Calculated properties

| crystal | space group | functional | reflectivity at 589 nm [%] | index of refraction at 589 nm | imaginary part of the refractive index at 589 nm | index of refraction at 193 nm | imaginary part of the refractive index at 193 nm |
|---|---|---|---|---|---|---|---|
| intermetallic Li3ZnAg3 | Amm2 | DFT-r2SCAN | 88.52 | 0.607 | 4.309 | 0.792 | 1.367 |